DFT results

BaSrIn2Sn2H2 (Pm), 1 + 1 superlattice / hybrid DFT (HSE06) / mean separation ⟨d⟩ between strontium and its 3 closest neighbors 2.701 angstrom / mean separation ⟨d⟩ between barium and its 3 closest neighbors 2.804 angstrom